Simulation summary

Compound; Space group; Theory; Result
La2MgSnO6; R-3, rhombohedral; r2SCANh; volume 12.8 Å3/atom
MgB4O6(OH)2; P2; HSE06+D3; E_f -2.26 eV atom⁻¹
Na4VO4F; P21; DD-r2SCANH; smallest vertical gap relative to the band gap Eg, both from DD-r2SCANH 0.09 eV
rhombohedral K2LiAlF6; R-3m; G0W0@r2SCAN; calculated Eg,dir − Eg (G0W0, no excitonic effects) 0.00 eV